Computed values

Calculations on the (1 0 0) surface of strontium gold phosphide (SrAuP) (space group I4_1md, #109) (8.5 Å thin film) with PBEsol yield a surface energy of 0.94 J/m2.

Calculations on the (100) surface of LiZnPO4 (space group I-4) (11.8 Å film) with vdW-DF3-opt1 (remark: doubtful: it includes the strain energy of another functional's geometry) yield a surface energy of 0.78 J/m2.

Calculations on zirconium platinum silicide (Zr2PtSi2) (space group Immm, #71) with PBEsol yield a volume of 16.6 Å³/atom.

Calculations on the (11-20) surface of niobium molybdenum ruthenium carbide (NbMoRuC) (space group P-6m2, #187) (6.0 Å thin film) with r²SCAN yield a work function of 4.04 eV.

Calculations on the (10-10) Fe6SiGe2 surface (space group P-62m, #189) (16.7 Å thin film) with PBEsol yield a net magnetic moment of 1.37 μB/atom.

With LDA, we obtain for scandium zinc aluminum germanide (Sc3ZnAl3Ge2) (space group P-62m, #189) (remark: doubtful: it includes the strain energy of another functional's geometry) a formation energy of -0.63 eV/atom.

Calculations on an As-for-O substitution (next to 4 Sc) in scandium oxide (ScO2) (space group C2/m, #12) (site fraction 1/16) with MACE-MPA-0+D3(BJ) (machine-learned potential) yield a substitution energy of 5.01 eV.

Calculations on NiSiP2 (space group P-4m2, #115) with HSE06 yield a density of states within about 0.4 eV of the Fermi level of 0.278 states/eV per atom.

With PBEsol, we obtain for the (1 0 0) surface of calcium ruthenium rhodium arsenide (CaRuRhAs2) (space group I-4m2, #119) (4.1 Å thin film) (remark: doubtful) a density of states within about 0.2 eV of the Fermi level of 0.732 states/eV per atom.

Calculations on the (10-10) surface of Hf6NO (space group R-3) (8.0 Å film) with r²SCAN yield a mean distance to the nearest neighbour of 2.172 Å, a distance between the film's outermost nuclei of 6.312 Å and a shortest distance between two atoms of 2.054 Å.

Calculations on a Ga-for-Cd substitution in CdSnP2 chalcopyrite (site fraction 1/8) with r²SCAN yield a substitution energy of 0.44 eV.

Calculations on ordered In0.75Ga0.25Te (space group Cm, #8) with rev-vdW-DF2 yield a volume of 34.7 Å³/atom.

With PBEsol, we obtain for a Mg-for-Au substitution in Ti-Au compound TiAu2 (space group I4/mmm, #139) (doped with 25% magnesium) (remark: doubtful: the cells may differ in a second way, such as a distortion that only some of them made, so their differences needn't come from the stated change) a density of states within about 0.4 eV of the Fermi level of 0.810 states/eV per atom, a spin polarisation near the Fermi level of 22.92 %, a net spin moment of the cell of 1.555 μB and a largest spin moment on one atom of 0.777 μB.

Calculations on a neutral Zn-on-As antisite defect (next to 1 Hf, 2 La and 3 Zn) in lanthanum zinc hafnium arsenide (LaZnHfAs3) (space group P2_1/m, #11) (24-atom host supercell) with PBEsol yield a density of states within about 0.4 eV of the Fermi level of 0.265 states/eV per atom.

With HSE06, we obtain for a (110)-oriented film of Y-Sc-Cu compound YSc2Cu (thickness: approx. 8 Å, indexing: ordered cell, substitution: Hf for outermost Sc) (remark: doubtful) a work function of 3.55 eV.

Calculations on the (1 1 0) surface of V-Mo compound VMo3 (space group Fm-3m, #225) (6.5 Å thin film) with HSE06 (remark: doubtful) yield a density of states within about 0.2 eV of the Fermi level of 0.839 states/eV per atom.